{"compound": "YPt2Si2", "space_group": "I4/mmm, no. 139", "method": "r2SCAN meta-GGA", "remark": "not checked against measurements; the lattice has imaginary phonons at 295 K in one or more functionals", "areal ballistic conductance for transport normal to the (001) plane [×10¹⁵ S/m²]": 0.730, "areal ballistic conductance for transport normal to the (100) plane [×10¹⁵ S/m²]": 0.617, "areal ballistic conductance for transport normal to the (110) plane [×10¹⁵ S/m²]": 0.601, "areal ballistic conductance for transport normal to the (101) plane [×10¹⁵ S/m²]": 0.653, "areal ballistic conductance for transport normal to the (111) plane [×10¹⁵ S/m²]": 0.622, "ballistic conductance per area, mean over all planes [×10¹⁵ S/m²]": 0.669}